Simulation summary

Crystal & Symmetry & Method & Remark & Density [g/cm³] \\
\hline
Ni$_3$GeSe$_2$S$_2$ & #5 & r²SCAN & - & 5.25 \\
Cr$_9$Sr$_6$O$_2$S$_{22}$ & #148 & r²SCAN & - & 3.56 \\
NiSn$_3$P$_4$O$_{16}$ & #6 & r2SCAN+U & - & 4.38 \\
SnAcRbS$_4$ & #11 & r2SCAN+rVV10 & elastically unstable & 4.43 \\
NaU(SO$_4$)$_2$·H$_2$O & #154 & r2SCAN+U & - & 4.21 \\
CrAsF & Pc & r2SCAN+rVV10 & - & 4.88 \\
VAgK$_2$S$_4$ & #70 & r2SCAN+rVV10 & - & 2.99 \\
Pt$_4$Pd$_2$Ca$_2$P & #139 & r²SCAN & elastically unstable & 11.7 \\
CuMgGe2O6 & C2/c & r²SCAN & elastically unstable & 4.96 \\
Ga$_3$Zn$_4$CaSr$_2$ & #115 & r²SCAN & - & 5.05 \\
Sn$_5$Mg$_3$ & #123 & r²SCAN & - & 5.66 \\
VLaF$_6$ & #225 & r2SCAN+U & - & 3.23 \\